[DFT-r2SCAN] MgIn2HfO6 in R3, neutral In-on-Hf antisite, 40-atom cell: mean outward relaxation of the nearest neighbours around the defect = 0.067 Å, maximum change in position of a host atom = 0.090 Å
[SOGGA] YZrZn in Cmcm, no. 63, neutral interstitial Zr, calculated in a cell of 36 atoms: average DOS within approximately ±0.4 eV of the Fermi level = 0.914 states/eV per atom